Relaxed structures from a DFT study of Bi on P's site at the In core of the 30° Shockley partial in InP (F-43m)

They can include metastable forms and reference structures, such as a clean host or a free molecule. Learned potentials proposed many of the starting structures, and made any amorphous part.

The defect in the dipole's cell (BiIn288P287), relaxed in r2SCAN:
576
Lattice="22.3452 -20.4671 0.9988 21.172 20.4671 -0.9253 0 0 16.707" pbc="T T T"
P 13.008 9.779 -0.406
In 27.548 7.218 -0.258
P 27.511 9.775 -0.258
In 15.443 10.6 -0.267
In 29.904 10.648 -0.34
P 17.896 6.382 -0.23
P 25.142 6.373 -0.198
In 20.314 7.226 -0.195
P 20.284 9.781 -0.209
In 22.697 10.628 -0.205
P 15.483 13.154 -0.228
P 22.697 13.185 -0.164
In 17.895 14.037 -0.168
In 25.103 14.036 -0.198
P 17.964 16.597 -0.077
P 25.129 16.591 -0.114
In 20.39 17.464 -0.053
In 15.858 0.44 0.032
In 22.934 0.413 0.019
P 13.521 -0.48 0.139
In 27.992 -2.981 0.229
In 13.546 -3.035 0.294
P 32.98 -3.735 0.357
In 11.174 -6.565 0.486
In 32.953 -6.32 0.473
P 11.224 -4.05 0.496
P 8.734 -7.278 0.622
In 6.344 -3.003 0.74
In 35.429 -2.935 0.829
P 6.397 -0.44 0.874
In 4.064 0.471 0.995
P 43.015 -0.45 1.119
In 40.636 0.423 1.202
P 4.41 3.006 1.247
In 6.861 3.836 1.305
P 35.641 -0.408 1.37
P 6.924 6.392 1.42
P 9.977 -0.637 1.631
In 35.924 3.929 1.561
P 35.966 6.472 1.574
In 9.362 7.207 1.615
P 11.893 2.92 1.717
P 33.526 3.141 1.692
In 31.139 7.302 1.711
P 31.125 9.846 1.735
In 11.798 10.673 1.659
In 14.304 3.822 1.842
P 14.246 6.377 1.762
P 28.759 6.39 1.828
P 16.662 9.769 1.83
In 26.31 10.626 1.838
P 19.184 2.971 1.949
In 28.822 3.829 1.889
P 21.524 6.375 1.9
In 16.674 7.215 1.852
In 23.935 7.222 1.89
P 23.903 9.779 1.88
In 19.077 10.629 1.88
P 19.096 13.187 1.922
P 26.303 13.183 1.875
In 21.509 14.041 1.938
P 31.274 -0.443 1.969
P 26.423 2.971 1.956
In 21.596 3.82 1.964
P 21.569 16.599 2.032
In 23.979 17.468 2.003
P 24.164 -0.442 2.107
In 12.246 0.41 2.142
In 19.344 0.423 2.13
In 26.562 0.416 2.072
P 16.943 -0.429 2.182
P 19.546 -17.479 2.311
In 21.949 -16.613 2.258
P 22.012 -14.055 2.339
In 24.427 -13.206 2.343
In 21.994 -6.391 2.339
P 21.926 -3.837 2.26
P 29.234 -3.834 2.349
In 17.099 -2.981 2.298
In 24.339 -2.992 2.267
In 17.204 -13.181 2.407
P 17.202 -10.628 2.43
P 24.448 -10.648 2.372
In 19.611 -9.788 2.378
In 26.868 -9.803 2.416
P 19.582 -7.234 2.359
P 26.858 -7.245 2.382
In 14.749 -6.402 2.449
P 14.706 -3.846 2.409
In 31.654 -2.943 2.382
In 33.514 0.679 2.351
In 29.281 -6.392 2.455
In 9.961 -3.101 2.478
P 31.729 -10.684 2.558
In 12.372 -9.815 2.567
P 12.354 -7.265 2.611
P 34.166 -7.218 2.592
In 7.529 -6.432 2.717
In 36.603 -6.404 2.826
P 7.557 -3.881 2.777
In 7.831 0.432 2.802
P 36.666 -3.844 2.909
In 39.112 -3.006 3.02
P 2.998 -0.441 3.11
P 39.387 -0.456 3.249
In 0.615 0.438 3.18
In 36.994 0.37 3.418
P 8.138 2.932 3.376
P 37.105 2.963 3.589
In 10.595 3.726 3.743
P 10.587 6.31 3.726
In 34.765 7.288 3.678
In 32.378 3.993 3.809
P 32.34 6.523 3.798
In 13.004 7.212 3.83
P 13.008 9.785 3.767
In 29.919 10.667 3.833
P 17.893 6.362 3.949
In 27.552 7.238 3.916
P 27.521 9.795 3.918
In 15.434 10.632 3.899
P 15.46 13.195 3.926
P 15.526 2.966 3.966
P 30.035 2.97 3.961
In 17.955 3.808 4.023
In 25.214 3.824 4.035
P 25.148 6.381 3.976
In 20.309 7.219 3.984
P 20.289 9.777 3.968
In 22.702 10.63 3.974
P 22.718 13.19 4.014
In 17.883 14.041 4.01
In 25.125 14.05 3.979
In 30.122 0.389 4.096
P 22.812 2.971 4.06
P 17.948 16.599 4.115
P 25.193 16.612 4.062
In 20.369 17.464 4.128
P 20.576 -0.439 4.204
P 27.73 -0.45 4.191
In 15.658 0.423 4.233
In 22.968 0.419 4.185
P 23.143 -17.471 4.344
In 25.56 -16.608 4.345
In 20.717 -2.99 4.343
In 18.325 -16.625 4.406
P 25.634 -14.052 4.436
In 20.799 -13.206 4.432
P 23.208 -7.242 4.434
In 18.376 -6.392 4.449
P 18.315 -3.839 4.379
P 25.563 -3.845 4.373
In 27.983 -2.992 4.412
P 13.219 -0.436 4.368
P 18.391 -14.061 4.479
In 28.057 -13.206 4.501
P 20.813 -10.646 4.464
P 28.094 -10.644 4.515
In 15.999 -9.793 4.53
In 23.228 -9.799 4.456
P 15.972 -7.242 4.52
In 25.628 -6.4 4.459
P 32.991 -3.729 4.531
In 13.473 -2.986 4.475
P 13.597 -10.639 4.628
In 30.522 -9.794 4.626
P 30.534 -7.221 4.563
In 11.11 -6.355 4.671
In 32.955 -6.313 4.651
P 11.055 -3.764 4.689
P 8.728 -7.248 4.798
In 6.435 -2.997 4.908
In 35.46 -2.977 5.009
P 6.755 -0.44 4.998
In 4.315 0.429 5.139
In 33.589 0.662 5.146
P 42.895 -0.443 5.298
In 40.505 0.427 5.383
P 4.454 2.984 5.415
P 35.825 -0.482 5.512
In 6.89 3.82 5.463
P 6.937 6.381 5.583
In 35.954 3.906 5.688
P 35.975 6.455 5.746
In 9.368 7.207 5.784
In 11.798 10.671 5.834
P 11.841 2.885 5.923
P 33.565 3.115 5.867
P 14.232 6.355 5.94
In 31.131 7.306 5.9
P 31.121 9.85 5.913
In 14.274 3.791 6.029
In 28.813 3.831 6.028
P 28.752 6.392 5.998
In 16.661 7.205 6.02
P 16.656 9.763 5.987
In 26.308 10.622 6.016
P 19.19 2.971 6.124
P 26.415 2.971 6.126
In 21.6 3.821 6.14
P 21.526 6.375 6.077
In 23.936 7.221 6.065
P 23.901 9.777 6.059
In 19.074 10.623 6.053
P 19.098 13.182 6.09
P 26.297 13.176 6.06
In 21.511 14.042 6.106
P 31.463 -0.383 6.173
P 21.578 16.6 6.194
In 23.986 17.477 6.159
P 16.964 -0.438 6.278
P 24.143 -0.446 6.295
In 19.358 0.422 6.264
In 26.533 0.417 6.263
In 21.929 -16.613 6.434
P 21.922 -3.84 6.445
In 24.334 -2.995 6.446
P 19.522 -17.479 6.482
P 22.003 -14.055 6.515
In 24.417 -13.197 6.52
P 24.447 -10.64 6.547
P 19.579 -7.235 6.542
In 21.991 -6.394 6.518
P 14.707 -3.854 6.535
P 29.257 -3.815 6.523
In 17.099 -2.989 6.454
In 17.206 -13.184 6.578
P 17.202 -10.63 6.613
In 19.61 -9.79 6.557
In 26.87 -9.796 6.594
P 26.866 -7.236 6.558
In 14.755 -6.408 6.606
In 29.29 -6.378 6.631
In 31.681 -2.907 6.558
In 12.103 0.402 6.564
P 31.731 -10.686 6.732
In 12.367 -9.812 6.706
P 12.354 -7.265 6.7
P 34.163 -7.222 6.768
In 7.523 -6.445 6.907
In 9.925 -3.1 6.919
In 36.597 -6.406 7.012
P 7.526 -3.9 7.001
P 36.65 -3.848 7.117
In 39.087 -2.989 7.206
P 3.025 -0.429 7.188
In 7.686 0.448 7.234
In 0.633 0.438 7.274
P 39.308 -0.436 7.467
In 36.912 0.465 7.605
P 8.093 2.966 7.581
P 9.934 -0.628 7.746
P 37.104 3.019 7.768
In 34.753 7.298 7.84
In 10.563 3.742 7.941
P 10.576 6.319 7.904
P 13.008 9.779 7.94
In 32.36 3.917 7.952
P 32.345 6.471 7.959
In 12.998 7.209 8.006
In 29.902 10.652 8.011
P 15.555 2.973 8.139
P 29.998 3 8.126
P 17.896 6.382 8.123
In 27.545 7.22 8.095
P 20.284 9.781 8.146
P 27.51 9.777 8.097
In 15.441 10.606 8.067
P 15.48 13.161 8.08
In 30.17 0.449 8.201
P 22.808 2.967 8.24
In 17.969 3.832 8.194
In 25.214 3.819 8.213
P 25.14 6.374 8.155
In 20.314 7.226 8.16
In 22.697 10.629 8.151
P 22.698 13.185 8.193
In 17.893 14.041 8.179
In 25.103 14.036 8.158
P 25.129 16.591 8.243
P 27.774 -0.435 8.335
P 17.964 16.599 8.276
In 20.389 17.466 8.297
P 20.527 -0.435 8.388
In 15.858 0.441 8.385
In 22.93 0.413 8.367
P 23.148 -17.473 8.503
In 25.568 -16.612 8.501
P 25.57 -3.84 8.546
In 20.699 -2.986 8.52
P 13.522 -0.48 8.493
In 18.336 -16.614 8.586
P 25.635 -14.056 8.6
In 20.801 -13.203 8.612
P 20.818 -10.644 8.64
In 23.231 -9.798 8.635
P 23.212 -7.241 8.61
In 18.361 -6.388 8.627
In 25.63 -6.396 8.633
P 18.292 -3.832 8.558
In 13.547 -3.034 8.648
In 27.989 -2.98 8.579
P 18.394 -14.054 8.656
In 28.063 -13.222 8.667
P 28.092 -10.657 8.689
In 15.983 -9.789 8.705
P 15.952 -7.233 8.7
P 30.527 -7.232 8.74
P 32.974 -3.75 8.707
P 13.569 -10.614 8.8
In 30.518 -9.805 8.801
In 11.173 -6.564 8.842
In 32.949 -6.331 8.83
P 11.225 -4.049 8.851
P 8.733 -7.275 8.975
In 6.345 -3.003 9.095
In 35.411 -2.922 9.185
P 6.397 -0.441 9.229
P 42.995 -0.445 9.446
In 4.064 0.469 9.352
In 40.609 0.425 9.504
P 35.58 -0.381 9.6
P 4.41 3.003 9.603
In 6.86 3.831 9.66
P 6.921 6.386 9.774
In 35.922 3.922 9.863
P 35.965 6.467 9.91
P 9.978 -0.637 9.988
P 33.521 3.149 10.037
In 9.36 7.198 9.968
In 31.137 7.306 10.049
In 11.794 10.654 10.011
P 11.893 2.92 10.07
P 14.245 6.378 10.114
P 31.124 9.849 10.083
In 14.303 3.823 10.195
In 28.821 3.828 10.235
P 28.759 6.389 10.177
In 16.671 7.22 10.202
In 23.935 7.222 10.245
P 16.656 9.775 10.172
P 23.902 9.779 10.236
In 19.073 10.632 10.233
In 26.31 10.627 10.193
P 26.303 13.183 10.23
P 31.253 -0.469 10.315
P 19.183 2.972 10.303
P 26.422 2.97 10.305
In 21.595 3.82 10.318
P 21.524 6.375 10.255
P 19.089 13.191 10.274
In 21.503 14.046 10.291
In 26.552 0.415 10.406
P 21.562 16.604 10.387
In 23.974 17.469 10.357
P 16.944 -0.428 10.536
P 24.157 -0.445 10.452
In 12.246 0.41 10.497
In 19.344 0.424 10.483
In 21.944 -16.616 10.604
P 21.925 -3.839 10.613
In 24.337 -2.994 10.618
P 19.541 -17.48 10.651
P 22.008 -14.058 10.69
In 24.423 -13.211 10.694
P 24.442 -10.653 10.724
In 19.61 -9.79 10.729
P 26.847 -7.253 10.734
P 19.581 -7.235 10.711
In 21.993 -6.393 10.691
P 29.215 -3.849 10.7
In 17.1 -2.981 10.651
In 31.633 -2.97 10.72
In 33.481 0.684 10.707
In 17.201 -13.182 10.752
P 17.201 -10.629 10.781
In 26.862 -9.811 10.767
In 14.75 -6.402 10.802
In 29.269 -6.406 10.806
P 14.707 -3.846 10.762
In 9.961 -3.101 10.834
P 31.724 -10.696 10.911
In 12.373 -9.815 10.925
P 34.16 -7.242 10.944
P 12.355 -7.264 10.966
In 7.529 -6.433 11.072
P 7.558 -3.881 11.132
In 36.607 -6.453 11.15
P 36.675 -3.904 11.213
In 7.829 0.43 11.159
In 39.102 -3.004 11.371
P 2.978 -0.439 11.459
In 0.589 0.435 11.521
P 39.413 -0.455 11.564
In 37.042 0.426 11.568
P 8.137 2.929 11.732
P 37.115 2.997 11.897
In 34.774 7.274 12.028
In 10.594 3.723 12.098
In 32.363 4.023 12.137
P 10.585 6.305 12.08
P 32.335 6.547 12.141
P 13.006 9.777 12.122
In 13.002 7.206 12.185
In 29.921 10.664 12.187
P 15.526 2.968 12.32
P 30.031 2.968 12.308
P 17.889 6.368 12.302
P 25.15 6.379 12.33
In 20.307 7.221 12.338
In 27.555 7.237 12.268
P 20.285 9.779 12.321
P 27.522 9.793 12.272
In 15.434 10.622 12.251
In 22.699 10.632 12.327
P 15.454 13.182 12.276
In 25.122 14.051 12.333
In 30.072 0.382 12.417
P 22.813 2.97 12.414
In 17.954 3.813 12.377
In 25.216 3.822 12.387
P 22.713 13.192 12.366
In 17.873 14.042 12.363
P 25.189 16.614 12.416
P 27.691 -0.46 12.532
In 22.97 0.418 12.537
P 17.936 16.603 12.468
In 20.357 17.471 12.482
P 20.577 -0.439 12.557
In 15.66 0.424 12.587
P 23.131 -17.474 12.693
In 18.331 -16.604 12.743
In 25.55 -16.615 12.697
P 25.556 -3.85 12.727
P 18.316 -3.84 12.732
In 20.718 -2.99 12.697
P 13.221 -0.436 12.722
P 25.625 -14.06 12.788
P 18.396 -14.045 12.827
In 20.803 -13.2 12.785
P 20.814 -10.642 12.817
In 23.228 -9.799 12.81
P 23.204 -7.243 12.787
In 18.376 -6.393 12.802
In 25.623 -6.404 12.813
In 13.474 -2.986 12.829
In 27.975 -2.999 12.767
In 28.049 -13.219 12.854
P 28.078 -10.661 12.868
In 16 -9.794 12.882
P 30.5 -7.259 12.917
P 15.973 -7.243 12.873
P 32.92 -3.816 12.876
P 13.601 -10.65 12.981
In 30.505 -9.825 12.981
In 11.111 -6.356 13.027
In 32.918 -6.384 13.004
P 11.056 -3.765 13.044
P 8.729 -7.251 13.152
In 35.405 -3.241 13.316
In 6.432 -2.998 13.262
P 6.742 -0.439 13.351
In 4.298 0.428 13.491
In 33.416 0.751 13.506
P 42.876 -0.436 13.649
In 40.482 0.441 13.73
P 4.447 2.982 13.768
In 6.884 3.815 13.817
Bi 35.855 -0.531 13.947
P 6.932 6.376 13.937
In 35.956 3.866 14.027
P 35.979 6.428 14.098
In 9.364 7.198 14.139
P 33.534 3.183 14.216
In 11.793 10.657 14.192
P 11.841 2.885 14.278
P 14.231 6.355 14.296
In 31.134 7.307 14.257
P 16.651 9.767 14.348
P 31.123 9.85 14.268
In 14.274 3.792 14.384
In 28.814 3.83 14.378
P 21.526 6.375 14.429
P 28.755 6.391 14.351
In 16.66 7.208 14.377
In 23.938 7.22 14.418
P 23.901 9.776 14.411
In 19.07 10.625 14.407
In 26.308 10.621 14.369
P 19.092 13.185 14.442
P 26.296 13.175 14.412
P 31.365 -0.396 14.516
P 19.191 2.972 14.477
P 26.416 2.97 14.48
In 21.602 3.82 14.494
In 21.506 14.044 14.458
P 21.571 16.603 14.545
In 23.981 17.479 14.512
P 16.966 -0.438 14.632
In 19.36 0.423 14.618
In 26.529 0.416 14.62
P 24.139 -0.447 14.651
P 19.508 -17.466 14.832
In 21.922 -16.614 14.786
P 21.921 -3.84 14.8
In 17.1 -2.989 14.807
In 24.334 -2.996 14.802
P 22.002 -14.055 14.868
In 17.204 -13.186 14.93
In 24.415 -13.199 14.874
P 24.444 -10.642 14.902
In 19.61 -9.79 14.911
In 26.867 -9.8 14.949
P 19.579 -7.235 14.896
P 26.86 -7.24 14.913
In 21.991 -6.394 14.873
P 14.708 -3.856 14.889
P 29.252 -3.82 14.877
In 31.679 -2.911 14.913
In 12.103 0.402 14.917
P 17.201 -10.631 14.967
In 14.756 -6.41 14.96
In 29.283 -6.382 14.987
P 31.725 -10.697 15.087
In 12.372 -9.82 15.059
P 12.357 -7.272 15.054
P 34.159 -7.24 15.126
In 7.523 -6.448 15.261
In 9.924 -3.1 15.272
In 36.61 -6.467 15.394
P 7.525 -3.901 15.353
P 36.647 -3.921 15.481
P 3.011 -0.426 15.543
In 39.067 -3.001 15.563
In 0.616 0.438 15.631
In 7.683 0.448 15.585
P 39.379 -0.447 15.862
P 8.092 2.965 15.934
P 9.933 -0.628 16.095
In 37.07 0.569 16.228
P 37.123 3.099 16.16
In 34.763 7.283 16.193
In 10.562 3.742 16.295
In 32.35 3.934 16.325
P 10.575 6.319 16.26
P 32.346 6.482 16.324
In 12.997 7.209 16.363
P 15.556 2.973 16.493
P 29.993 3.005 16.483
In 17.969 3.832 16.547
In 30.147 0.456 16.57
P 22.81 2.966 16.594
In 25.217 3.817 16.568
P 20.53 -0.435 16.743
P 27.761 -0.437 16.7
P 23.141 -17.472 16.858
In 25.563 -16.613 16.854
P 18.292 -3.833 16.912
P 25.572 -3.838 16.902
In 20.7 -2.986 16.875
In 18.364 -16.581 16.952
P 25.634 -14.056 16.954
P 18.405 -14.029 17.013
In 20.812 -13.19 16.967
In 28.062 -13.22 17.02
P 28.093 -10.655 17.043
P 20.822 -10.635 16.995
In 23.235 -9.792 16.99
P 23.214 -7.237 16.965
In 18.361 -6.389 16.982
In 25.632 -6.394 16.989
In 15.983 -9.791 17.06
P 15.953 -7.234 17.055
P 30.531 -7.227 17.093
P 13.574 -10.625 17.154
In 30.519 -9.801 17.155
